According to r2SCAN on HSE06 geometries, lanthanum replacing hafnium in ferroelectric orthorhombic hafnium(IV) oxide (charge 0, spin 1/2, about C1 symmetry, nucleus: O with 3 Hf at 2.04 to 2.14 Å, 4.55 Å from the atom with the most spin) (remark: a lower, rearranged state exists; the electron may be partly the host's own; in a test radical the isotropic part was over 25% off the all-electron value) has an isotropic ¹⁷O HFCC of -4.13 MHz and a ¹⁷O dipolar hyperfine coupling T (A∥ = a$_{iso}$ + 2T) of -4.60 MHz. According to r2SCAN on HSE06 geometries, sodium replacing aluminum in sapphire (aluminum(III) oxide) (charge +1, spin 3/2, about C3 symmetry, nucleus: O with 4 Al at 1.87 to 2.03 Å, 2.17 Å from the atom with the most spin, mean of 3 alike) (remark: the ground state is unsure; in a test radical the isotropic part was over 25% off the all-electron value) has an isotropic ¹⁷O HFCC of -20.6 MHz and a ¹⁷O dipolar hyperfine coupling T (A∥ = a$_{iso}$ + 2T) of -16.1 MHz.